ordered Ta0.5Nb0.5C(10-14) [No. 166] by RPBE (remark: on (10−14), N next to Ta, H to C) → energy of NH3's fragments side by side in RPBE 0.40 eV
Nb5Ba2O9(001) [No. 123] by RPBE (remark: on the BaO side of (001), N next to Ba, H to O) → energy of NH3's fragments side by side in RPBE 0.09 eV
InNi4Zr(100) [No. 216] by RPBE (remark: on (100), N next to Zr, H to Ni) → energy of NH3's fragments side by side in RPBE -1.20 eV
FeMn2Si(110) [No. 216] by RPBE (remark: on (110), next to Fe and Mn) → energy of NH3's fragments side by side in RPBE -0.48 eV